Nb₂VC₂ (niobium vanadium carbide) (space group P3m1); DFT-r2SCAN; volume per atom 12 Å³/atom
KOCN (potassium isocyanate) (space group P4mm); DD-r2SCANH; computed electronic band gap 8.2 eV
Cs₂HgF₄ (cesium mercury fluoride) (space group I4/mmm); DFT-HSE06; formation energy -2.3 eV atom⁻¹
Mn₁₁Fe₂Al₂Si₃ (manganese iron aluminum silicide) (space group I4̄m2); DFT-r2SCAN; volume per atom 12 Å³/atom